Simulation summary

rev-vdW-DF2//r2SCAN+rVV10 run on clean molybdenum (110) surface, MoCl5 adsorbed on a full inhibitor layer of butylamine (bound by BuNH2 → C4H10N* + ½ H2; 5.9 per nm²), 1.54 nm² supercell (remark: not checked against measurements; it binds more strongly between the inhibitors; the adsorbed precursor is ionized, so this holds only at about one per cell) finished: molecular E_ads, negative for exothermic adsorption = -1.32 eV
r2SCAN+rVV10 run on amorphous SiO2 with 4.1 OH per nm², etch step (*O)2SiF2 + H2O(g) → (*O)SiF2(OH) + *OH (H2O breaking the Si-O back bond; once the site has reacted with 1 HF), at a site where one Si atom starts bonded to F at 1.57, F at 1.57, O at 1.61, O at 1.61 Å, 1.45 nm² cell (remark: one patch of a glass that a learned potential made; one site of one small amorphous model; the surface is metastable, as it has a lower form) finished: length of the newly formed Si-O bond in the product = 1.60 Å, length of the newly formed O-H bond in the product = 0.96 Å
ωB97M-V//ωB97X-D3(BJ) run on gaseous RuClF4 finished: ground-state spin multiplicity = 4
HSE06 on r2SCAN geometries run on amorphous mixed oxide of indium, gallium and zinc in the atomic proportions 1:3:6, Zn atom (bonded to 4 O; 3.86 Å from the defect) at an O vacancy holding one H (charge -1; as H on metal; the missing O was bonded to 2 Ga and 1 Zn; nearest metals Ga at 1.8 Å, Zn at 2.0 Å, Ga at 2.4 Å, Zn at 2.5 Å and Zn at 3.1 Å) (remark: such values missed their lab check; a learned potential made the glass; it may ionize in a larger cell; metals trap two of the electrons, and in HSE06 such forms are almost never as stable as charge +1) finished: nuclear quadrupole coupling constant C_Q of ⁶⁷Zn = 28.1 MHz
HSE06 run on silicon, Cu_{i}–Zn_{Si} pair, charge +1, spin 1, about C3v symmetry, nucleus: Si with 3 Si at 2.35 Å, 1 Zn at 2.55 Å and 1 Cu at 2.58 Å, with the most spin, mean of 3 alike (remark: the ground state is unsure; probably depends on the cell's size; the isotropic part lacks core polarization) finished: weakest principal silicon-29 hyperfine coupling = -15.3 MHz, ²⁹Si hyperfine parameter A2 (principal values ordered by magnitude) = -16.1 MHz, ²⁹Si principal hyperfine coupling constant of largest magnitude = -56.7 MHz
r2SCAN run on amorphous mixed oxide of indium, gallium and zinc in the atomic proportions 3:2:1, In atom (bonded to 6 O; 3.79 Å from the defect) at an O vacancy holding one H (charge -1; as H on metal; the missing O was bonded to 2 In and 2 Ga; nearest metals In at 2.0 Å, In at 2.3 Å, Ga at 2.3 Å, Ga at 2.3 Å and In at 2.9 Å) (remark: such values missed their lab check, which had only other elements; a learned potential made the glass; it may ionize in a larger cell; metals trap two of the electrons, and in HSE06 such forms are almost never as stable as charge +1) finished: ¹¹⁵In quadrupolar coupling constant C_Q = 215 MHz, electric field gradient asymmetry parameter = 0.54
HSE06 run on wurtzite cadmium sulfide, C_{i} defect finished: d_min(C–S), q = +4 = 1.71 Å, d_min(C–S), q = +3 = 1.75 Å, d_min(C–S), q = +1 = 1.59 Å, d_min(C–S), q = 0 = 1.66 Å
transition-state theory on CCSD(T)//ωB97M-V run on gas-phase reaction BiBr3 + H2O → BiBr2(OH) + HBr (remark: not checked against measurements; the saddle lies below the separated products; the barrier from the reactants' complex may be much higher) finished: log10 of the pseudo-first-order rate constant in s⁻¹ at 100 Pa of co-reactant and 200 °C = -3.6, log10 of the pseudo-first-order rate constant in s⁻¹ at 100 Pa of co-reactant and 300 °C = -2.4, log10 of the pseudo-first-order rate constant in s⁻¹ at 100 Pa of co-reactant and 400 °C = -1.6